{"formula": "Al2InP3", "sg": "P3m1, #156", "case": "atomically thin sheet, 1 monolayer", "xc": "GGA-PBEsol", "remark": "doubtful", "electronic density of states near the Fermi level (within about 0.2 eV) [states/eV per atom]": 0.355}
{"formula": "GeSb2Se2Te2", "sg": "R3m", "xc": "rVV10", "lattice parameter a [Å]": 4.226, "cell parameter along the c axis [Å]": 40.34}